Simulation summary

1. Sc3InAl4N8 in Cm: r2SCAN unit-cell parameter a 19.93 Å, b-axis lattice constant 3.043 Å, lattice parameter c 5.329 Å
2. Y2RhGa6 in P-3, neutral Y monovacancy (V_Y), 27-atom simulation cell: PBEsol density of states N(E) averaged over approximately EF ± 0.4 eV 0.498 states/eV per atom
3. SrAl in R-3m, (11-20) surface plane, 8.9 Å thick film: LDA work function Φ 3.31 eV
4. Ti3Te in Pm-3m: LDA density of states N(E) averaged over approximately EF ± 0.2 eV 1.384 states/eV per atom
5. La2PdGa10 in I4/mmm, (101) surface, 12.9 Å film: PBEsol density of states N(E) averaged over approximately EF ± 0.2 eV 0.337 states/eV per atom
6. Ga5Al3As6Sb2 in Pm, Se-for-Sb substitution (Se_Sb) (next to 1 Al and 3 Ga), 1 of 4 replaced: PBEsol (remark: doubtful) substitution energy E_sub -0.28 eV
7. ZrNH in F-43m, (110) surface, 5.3 Å film: HSE06 electron affinity (EA) 3.10 eV
8. CsRu2As2 in I4/mmm: SevenNet-0 (machine-learned potential) second-order elastic constant C44 9.40 GPa, Poisson's ratio νH in the Hill approximation 0.317, polycrystalline longitudinal elastic wave velocity vl 3.012 km s⁻¹, polycrystalline transverse sound velocity 1.561 km s⁻¹, Debye temperature from elastic constants 177.6 K
9. Hf5Sb3 in Fmmm, neutral interstitial H (H_i), 32-atom simulation cell: PBEsol density of states N(E) averaged over approximately EF ± 0.4 eV 0.447 states/eV per atom
10. ScCuIn in P63/mmc, (11-20) surface plane, 9.0 Å thick film: r2SCAN surface energy per unit area 1.43 J/m²
11. MgLa2Y in C2/m, (100) surface, 7.8 Å film: HSE06 work function Φ 3.05 eV
12. CaAu7 in Fm-3m, neutral Ca-on-Au antisite (next to 10 Au and 2 Ca), 32-atom cell: HSE06 density of states N(E) averaged over approximately EF ± 0.4 eV 0.270 states/eV per atom
13. Ti2Nb3N5 in C2/m, (001) surface plane, 4.8 Å thick film: HSE06 work function Φ 3.40 eV
14. BaCuAs in Cmcm: r2SCAN atomic volume 25.1 Å^3/atom
15. Ta4FeZn in P4/mcc, (101) surface, 5.8 Å film: HSE12 density of states N(E) averaged over approximately EF ± 0.2 eV 0.595 states/eV per atom
16. geikielite (MgTiO3) in R-3, In substituting for Mg, 1 in 8: PBEsol substitution energy E_sub 4.11 eV
17. Si6C5Ge in Pm, B-for-C substitution (B_C) (site 3 of 5), 1 of 10 replaced: r²SCAN+SOC density of states N(E) averaged over approximately EF ± 0.4 eV 0.038 states/eV per atom
18. Ca2IrPd3Sn4 in P-4m2, Sc-for-Ca substitution (Sc_Ca), 1 of 8 replaced: r2SCAN unit-cell parameter a 4.361 Å, lattice parameter c 11.38 Å, average distance from the impurity site to the 16 nearest atoms 3.436 Å, relative change in volume per atom -0.998 %
19. Co7NiCu4 in P3m1: HSE06 density of states N(E) averaged over approximately EF ± 0.4 eV 0.300 states/eV per atom, degree of spin polarisation around EF -24.61 %, maximum local spin moment 2.162 Bohr magnetons
20. Hf5NbN6 in R32, vanadium-for-Hf substitution (site 2 of 2), 1 of 20 replaced: PBEsol+DMFT maximum PM-phase persistent d-shell moment 0.404 Bohr magnetons, largest instantaneous d-shell moment m_inst 1.741 Bohr magnetons
21. Ru5NiPt2 in C2/m: SOGGA11 density of states N(E) averaged over approximately EF ± 0.4 eV 1.244 states/eV per atom
22. MgCd2Hg2S5 in Imm2: PBEsol (remark: without LO-TO splitting) highest phonon wavenumber at q = 0 (without LO–TO splitting) 348 cm^-1
23. monoclinic wolframite-type CuWO4 in P2/c, (001) surface plane, 5.0 Å thick film: HSE06 (remark: not the ground state) IP 8.66 eV
24. SrIn5 in Cmmm, (100) surface, 9.4 Å film: HISS (remark: doubtful: it includes the strain energy of another functional's geometry) surface energy per unit area 0.53 J/m²